Computed values

Task: estimate the DFT (r2SCAN) result for Sc3NiRh2 in P4/mmm.
Answer: maximum ρλ over the transport axes 18.0 ×10⁻¹⁶ Ω m²

Task: estimate the DFT (r2SCAN) result for Ti4NbAl in Cmcm.
Answer: maximum ρλ over the transport axes 80.0 ×10⁻¹⁶ Ω m²

Q: What does DFT (r2SCAN) give for SrMg2InSi in I4mm?
A: The maximum ρλ over the transport axes is 60.1 ×10⁻¹⁶ Ω m².

Q: What does DFT (r2SCAN) give for Co3Zn4 in I4/mmm?
A: The maximum ρλ over the transport axes is 15.9 ×10⁻¹⁶ Ω m² and the current spin polarisation P is 72 %.

Task: estimate the DFT (r2SCAN) result for ScPtZn11 in C2/m.
Answer: maximum ρλ over the transport axes 14.6 ×10⁻¹⁶ Ω m²

Q: What does DFT (r2SCAN) give for Rh4SbAs3 in Pm?
A: The maximum ρλ over the transport axes is 30.2 ×10⁻¹⁶ Ω m².

Task: estimate the DFT (r2SCAN) result for Y4NiCu3 in Pm.
Answer: maximum ρλ over the transport axes 24.8 ×10⁻¹⁶ Ω m²

Q: What does r2SCAN+U give for CoPtAsO6 in P-31c?
A: The maximum ρλ over the transport axes is 40.9 ×10⁻¹⁶ Ω m² and the current spin polarisation P is -100 %.

Task: estimate the DFT (r2SCAN) result for ZnGa3Al4 in Pmna.
Answer: maximum ρλ over the transport axes 7.39 ×10⁻¹⁶ Ω m²

Q: What does DFT (r2SCAN) give for La2AuSn2 in C2/m?
A: The maximum ρλ over the transport axes is 60.0 ×10⁻¹⁶ Ω m² and the current spin polarisation P is 15 %.

Q: What does DFT (r2SCAN) give for Sr2CaNbO6 in C2/m?
A: The maximum ρλ over the transport axes is 78.9 ×10⁻¹⁶ Ω m² and the current spin polarisation P is -100 %.

Q: What does r2SCAN+rVV10 give for La8Ir3Te4S in R-3m?
A: The maximum ρλ over the transport axes is 34.9 ×10⁻¹⁶ Ω m².

Task: estimate the DFT (r2SCAN) result for Ni8As2P in Immm.
Answer: maximum ρλ over the transport axes 22.9 ×10⁻¹⁶ Ω m²

Q: What does DFT (r2SCAN) give for LaPtAlN in P4/nmm?
A: The maximum ρλ over the transport axes is 17.5 ×10⁻¹⁶ Ω m².

Task: estimate the DFT (r2SCAN) result for Mg3PdCu2 in P-3m1.
Answer: maximum ρλ over the transport axes 9.47 ×10⁻¹⁶ Ω m²

Task: estimate the DFT (r2SCAN) result for Ag14AuAl in Amm2.
Answer: maximum ρλ over the transport axes 12.3 ×10⁻¹⁶ Ω m²